- B₂O₆Pb₃ (C2/m): r²SCAN+rVV10 energy of formation -1.91 eV/atom
- gallium aluminum arsenide (GaAl₂As₃) (Cc): r²SCAN+rVV10 net moment 0.00 μB/atom
- gadolinium zirconate pyrochlore: hybrid DFT (HSE06) energy of formation -3.60 eV/atom
- Li₂SrSiO₄ (lithium strontium orthosilicate) (P3₁21): DFT (r2SCAN) net moment 0.00 μB/atom
- Ca-Mg-Ga compound CaMg₄Ga₂ (P4₂/mnm): DFT (r2SCAN) volume 22.5 Å³/atom
- LuRu (Pm-3m): DFT (r2SCAN) net moment 0.00 μB/atom
- Hf7TiO16 (P1): DFT (r2SCAN) density 9.78 g/cm³, energy above competing phases 38 meV/atom, cohesive energy 7.65 eV/atom
- U-V-Al compound UV₂Al₂₀ (Fd3̄m): DFT (r2SCAN) density 3.94 g/cm³, energy above competing phases -47 meV/atom, cohesive energy 3.98 eV/atom, states at Fermi level 0.39 per eV per atom
- B₂La₃N₄ (Immm), (100) surface plane: DFT (r2SCAN) work function 3.01 eV
- Ti-W-Re compound TiWRe₂ (Fm3̄m), V_Ti⁰, Ti-rich: DFT (LDA) defect formation energy 4.45 eV
- HfTiO4 (P2/c): r²SCAN+U density 7.64 g/cm³; vs observed: HfTiO4 (Pbcn): density = 7.21 g/cm³
- Ge₂N₃Na (Cmc2₁): a calculation of effective masses (r²SCAN on HSE06's structure, without spin-orbit coupling) holes' distance to the next band at their edge 0.06 eV
- yttrium aluminum rhodium oxide (Y₁₆Al₁₅RhO₄₈) (P1̄): r²SCAN0 energy of formation -3.64 eV/atom
- rhombohedral tricalcium silicate: DFT (r2SCAN) energy of formation -3.25 eV/atom; vs observed: formation enthalpy = -2929 kJ/mol, or -3.3732 eV/atom (hatrurite, 298 K)
- ordered MgTe₀.₂₅S₀.₇₅ (Pm3̄m): DFT (r2SCAN) bulk modulus 69 GPa
- CsMn2P2 (I4/mmm): DFT (r2SCAN) density 4.15 g/cm³, energy above competing phases -26 meV/atom, cohesive energy 3.47 eV/atom, states at Fermi level 0.76 per eV per atom
- lanthanum tin selenide (LaSnSe₃) (P2₁/c), (100) surface plane: r²SCAN+rVV10 surface energy 0.39 J/m2
- ordered Mg₀.₅Cd₀.₅S (P4̄m2), Li_Mg: r²SCAN, against HSE06's band edges defect's acceptor level, above the valence-band top 0.78 eV, defect's deepest level, from the nearer band edge 0.78 eV
- ilmenite magnesium metastannate: DFT (r2SCAN) density 5.62 g/cm³, cohesive energy 5.01 eV/atom
- Sc-Ir-Zn compound Sc₃Ir₄Zn (P4/mmm): DFT (r2SCAN) volume 15.8 Å³/atom
- holmium rhodium boride (HoRh₃B₂) (P6/mmm): DFT (r2SCAN) bulk modulus 229 GPa
- Ti4NiSb2 (I4/mcm): DFT (r2SCAN) elongation of the equilibrium shape 1.4, flatness of the equilibrium shape 1, share of the equilibrium shape on its main form of face 55.8 %, mean surface energy of the equilibrium shape 1.19 J/m², formation energy of a 5 nm particle -0.337 eV per atom, sphericity of the equilibrium shape 0.90
- AsNi₂Te₂ (P6₃/mmc): r²SCAN+rVV10 density 7.47 g/cm³, energy above competing phases 10 meV/atom, cohesive energy 3.84 eV/atom, states at Fermi level 0.58 per eV per atom
- Ni-Ga-Al compound Ni₅GaAl₂ (I4/mmm), (101) surface plane, no spin: DFT (r2SCAN) work function 4.57 eV